{"compound": "BiGaO4", "space_group": "No. 13", "method": "r²SCAN", "shear modulus [GPa]": 76, "Young's modulus [GPa]": 199}
{"compound": "SrMn4(PO4)6", "space_group": "No. 148", "method": "r²SCAN+U", "shear modulus [GPa]": 69, "Young's modulus [GPa]": 165}
{"compound": "BiAs3O6", "space_group": "No. 2", "method": "r²SCAN+rVV10", "shear modulus [GPa]": 19, "Young's modulus [GPa]": 47}
{"compound": "Pb3UO6", "space_group": "No. 15", "method": "r²SCAN", "shear modulus [GPa]": 22, "Young's modulus [GPa]": 56}
{"compound": "Co3GeAs2", "space_group": "No. 189", "method": "r²SCAN", "shear modulus [GPa]": 64, "Young's modulus [GPa]": 169}
{"compound": "BaNi2(AsO4)2", "space_group": "No. 148", "method": "r²SCAN", "shear modulus [GPa]": 45, "Young's modulus [GPa]": 111}
{"compound": "NaLiBe3O4", "space_group": "No. 2", "method": "r²SCAN", "shear modulus [GPa]": 94, "Young's modulus [GPa]": 232}
{"compound": "Cs2Te2", "space_group": "No. 65", "method": "r²SCAN+rVV10", "shear modulus [GPa]": 10, "Young's modulus [GPa]": 24}
{"compound": "Co3RuPd2", "space_group": "P4mm", "method": "r²SCAN", "shear modulus [GPa]": 79, "Young's modulus [GPa]": 210}
{"compound": "ZrNbNi6", "space_group": "P-6m2", "method": "r²SCAN", "shear modulus [GPa]": 86, "Young's modulus [GPa]": 226}
{"compound": "CeThO4", "space_group": "No. 186", "method": "r²SCAN+rVV10", "shear modulus [GPa]": 76, "Young's modulus [GPa]": 200}
{"compound": "CaPbV2O8", "space_group": "No. 5", "method": "r²SCAN", "shear modulus [GPa]": 38, "Young's modulus [GPa]": 102}
{"compound": "Fe2Co3Si", "space_group": "No. 164", "method": "r²SCAN", "shear modulus [GPa]": 122, "Young's modulus [GPa]": 308}
{"compound": "ordered Mg0.5Zn0.5S", "space_group": "No. 122", "method": "r²SCAN", "shear modulus [GPa]": 27, "Young's modulus [GPa]": 71}
{"compound": "SrCd2As6O18", "space_group": "No. 166", "method": "r²SCAN+rVV10", "shear modulus [GPa]": 65, "Young's modulus [GPa]": 170}
{"compound": "ReTe3", "space_group": "No. 107", "method": "r²SCAN+rVV10", "shear modulus [GPa]": 10, "Young's modulus [GPa]": 27}
{"compound": "LiMg2Al2VO8", "space_group": "Imm2", "method": "r²SCAN+U", "shear modulus [GPa]": 63, "Young's modulus [GPa]": 156}
{"compound": "La32BTe23", "space_group": "I-4", "method": "r²SCAN+rVV10", "shear modulus [GPa]": 31, "Young's modulus [GPa]": 81}
{"compound": "Sr9Bi2Te6", "space_group": "P21/c", "method": "r²SCAN+rVV10", "shear modulus [GPa]": 19, "Young's modulus [GPa]": 47}
{"compound": "Nb8Co7Ge8", "space_group": "No. 216", "method": "r²SCAN", "shear modulus [GPa]": 102, "Young's modulus [GPa]": 258}
{"compound": "Ba12Ga3AlTe2O24", "space_group": "Cmmm", "method": "r²SCAN+rVV10", "shear modulus [GPa]": 44, "Young's modulus [GPa]": 115}
{"compound": "Ti7C6Te", "space_group": "No. 194", "method": "GGA-PBEsol", "shear modulus [GPa]": 147, "Young's modulus [GPa]": 360}
{"compound": "Cu15O16", "space_group": "No. 12", "method": "r²SCAN", "shear modulus [GPa]": 29, "Young's modulus [GPa]": 82}
{"compound": "YO", "space_group": "No. 164", "method": "r²SCAN", "shear modulus [GPa]": 38, "Young's modulus [GPa]": 98}
{"compound": "GeSeS", "space_group": "No. 14", "method": "r²SCAN+rVV10", "shear modulus [GPa]": 10, "Young's modulus [GPa]": 26}
{"compound": "Pb2Y2O7", "space_group": "No. 227", "method": "r²SCAN", "shear modulus [GPa]": 79, "Young's modulus [GPa]": 202}
{"compound": "HgInAsSe", "space_group": "No. 160", "method": "r²SCAN+rVV10", "shear modulus [GPa]": 21, "Young's modulus [GPa]": 55}
{"compound": "NbAs2", "space_group": "C2/m", "method": "r²SCAN", "shear modulus [GPa]": 98, "Young's modulus [GPa]": 236}
{"compound": "LaY2ScNi4", "space_group": "No. 25", "method": "r²SCAN", "shear modulus [GPa]": 24, "Young's modulus [GPa]": 64}
{"compound": "ZrTa2Si2C2", "space_group": "R-3m", "method": "r²SCAN", "shear modulus [GPa]": 120, "Young's modulus [GPa]": 300}
{"compound": "Ag2MgGeO4", "space_group": "No. 7", "method": "r²SCAN", "shear modulus [GPa]": 19, "Young's modulus [GPa]": 53}
{"compound": "TaV3Ru6", "space_group": "No. 11", "method": "r²SCAN", "shear modulus [GPa]": 102, "Young's modulus [GPa]": 271}